Calculated properties

| Formula | Symmetry | System | Functional | Remark | Result |
|---|---|---|---|---|---|
| cubic Fe4MnTi | F-43m | - | rSCAN | doubtful: it includes the strain energy of another functional's geometry | formation enthalpy -0.1 eV/atom |
| rhombohedral graphite (C) | R-3m | +2.4% uniaxial strain along [1-100], other dimensions held | rev-vdW-DF2 | - | average nearest-neighbor distance ⟨d_NN⟩ 1.434 Å; smallest first-neighbour distance of carbon 1.434 Å; maximum first-shell C–neighbour separation r_max 1.454 Å |
| Hf2CN | I41/amd | - | hybrid DFT (HSE06) | doubtful: it includes the strain energy of another functional's geometry | E − E(Pmm2 ordering) -13.51 meV/atom |
| Cr2MoVN4 | P-6m2 | - | r²SCAN+rVV10 | - | density of states N(E) averaged over approximately E_F ± 0.2 eV 0.461 states/eV per atom |
| cubic O8Pb6Sn | Fm-3m | - | DFT-PBEsol | - | polycrystalline longitudinal sound velocity 4.007 km/s; polycrystalline transverse sound velocity 2.097 km/s; Debye temperature Θ_D from the average sound velocity 267.6 K |
| beta-oxygen | - | - | rVV10 | doubtful | average electron effective mass 3.45 mₑ |
| rhombohedral Lu6O12Te | R-3 | - | hybrid DFT (HSE06) | - | formation enthalpy -3.3 eV/atom |
| cubic Co2Ni | Fd-3m | on the lattice of RhCo2 | DFT (LDA) | - | magnetic moment per atom 1.3 μ_B/atom |